Computed values

r²SCAN gives U6Se5S7 [No. 38] (remark: the magnetic order is undecided) a largest atomic moment of 1.95 μB, a magnetisation of 0.35 T and a size of the spin polarisation at Fermi level of 100 %.